Simulation summary

According to PBEsol at r2SCAN's lattice, fluorine incorporated on the oxygen sublattice in cubic In₂O₃ (charge +1, C1 symmetry) has an average distance between the defect F atom and 2 neighboring In atoms of 2.261 angstrom.